compound; case; method; remark; result
bare W(110) surface; "reaction Hf(MeCp)2Me(OMe) → C14H19HfO* + H* (by C-H scission; Hf(MeCp)2Me(OMe) = methoxo(methyl)bis(methylcyclopentadienyl)hafnium) at a full inhibitor layer of bis(dimethylamino)dimethylsilane (bound by SiMe2(NMe2)2 → SiC4H12N* + C2H6N*; 1.3 per nm²), slab cell with a surface area of 1.48 nm²"; r²SCAN+rVV10; "not checked against measurements; the inhibitors move aside, over an unknown barrier"; "transition-state level, with the zero of energy at the separated reactants 0.53 eV; activation barrier from the adsorbed state 1.32 eV; transition-state destabilization by the inhibitor (positive if raised), inhibited minus uninhibited surface at their respective best sites 3.47 eV; ΔE_r for forming the adsorbed products from the non-interacting reactants -0.57 eV"
β-phase Si3N4(0001) covered by 6.0 OH and 6.0 NH per nm²; reaction Mo(C6H6)2 → Mo(C6H6)* + C6H6, slab cell with a surface area of 1.50 nm²; rev-vdW-DF2//r²SCAN+rVV10; "r2SCAN+rVV10 missed its lab check on barriers; a lower path may exist; a structure isn't fully relaxed; from a constrained structure, not a true saddle; the slab has a lower form"; transition-state level, with the zero of energy at the separated reactants 2.34 eV
amorphous HfO2 surface bearing 6.7 OH groups per nm²; "reaction O-H* + HfCp2Cl2 → O-Hf(C5H5)2Cl* + HCl (HfCp2Cl2 = dichlorobis(cyclopentadienyl)hafnium) at a full inhibitor layer of bis(dimethylamino)dimethylsilane (bound by SiMe2(NMe2)2 + H* → SiC4H12N* + C2H7N; 1.7 per nm²), less one molecule per cell,, slab cell with a surface area of 1.19 nm²"; rev-vdW-DF2//r²SCAN+rVV10; "not checked against measurements; from a constrained structure, not a true saddle; one patch of a glass that a learned potential made"; "transition-state level, with the zero of energy at the separated reactants 0.34 eV; activation barrier from the adsorbed state 1.52 eV; transition-state destabilization by the inhibitor (positive if raised), inhibited minus uninhibited surface at their respective best sites 0.69 eV"
bare Ru(0001); "reaction HfCp(NMe2)3 → Hf(C5H5)(NMe2)2* + NMe2* (HfCp(NMe2)3 = (cyclopentadienyl)tris(dimethylamido)hafnium) at a full inhibitor layer of pivalic acid (bound by tBuCOOH → C5H9O2* + ½ H2; 3.8 per nm²), less one molecule per cell,, 1.57 nm² cell"; optB88-vdW//r²SCAN+rVV10; "not checked against measurements; the inhibitors move aside, over an unknown barrier"; "transition-state level, with the zero of energy at the separated reactants 1.08 eV; activation barrier from the adsorbed state 2.03 eV; transition-state destabilization by the inhibitor (positive if raised), inhibited minus uninhibited surface at their respective best sites 2.78 eV; ΔE_r for forming the adsorbed products from the non-interacting reactants 0.30 eV"